DFT results

Task: estimate the DFT (PBEsol) result for monoclinic ZnCd4SeSTe3 (Cm).
Answer: calculated energy band gap 0.24 eV

Task: estimate the PET-MAD-S 1.6 (machine-learned potential) result for CaCdPH (P63mc).
Answer: K$_0$ 52 GPa

Q: What does DFT (PBEsol) give for the Ti$_2$As(0 0 1) surface (I4/mmm, tetragonal) (21.1 Å thick)?
A: The calculated energy band gap is 0.00 eV.

Q: What does DFT (PBEsol) give for Zr$_2$RuOsFe$_2$Sn$_2$ (P$\bar{4}$2m, tetragonal)?
A: The calculated energy band gap is 0.00 eV.

Task: estimate the PET-OMat-S (machine-learned potential) result for MgPbSnS$_3$ (P3m1, trigonal).
Answer: K$_0$ 58 GPa

Task: estimate the r2SCAN meta-GGA result for IrInO4 (I41md).
Answer: unit-cell edge length a 6.588 Å and unit cell dimension c 6.546 Å

Q: What does r²SCAN+SOC give for the (100) surface of CaAu2GaAl (P4/nmm) (8.6 Å film)?
A: The γ$_{surf}$ is 1.01 J m⁻².

Task: estimate the r2SCAN meta-GGA result for neutral Pt on the Ga site (Pt$_{\mathrm{Ga}}$) (site 2 of 3) in Sr$_2$Rh$_3$PtGa$_4$ (P$\bar{4}$m2, tetragonal) (30-atom simulation cell).
Answer: density of states within about 0.4 eV of the Fermi energy 0.406 states/eV per atom